According to DD-PBE0 on HSE06 geometries, a zinc–manganese defect pair (Zn_{Ga}–Mn_{Ga}) in gallium nitride (charge state +1, S = 1, approximately Cs symmetry) has a summed spin population Σρ(Ga) of 0.10 electrons, a summed spin population Σρ(Mn) of 2.07 electrons, a summed spin population Σρ(N) of -0.17 electrons and a summed spin population Σρ(Zn) of 0.01 electrons.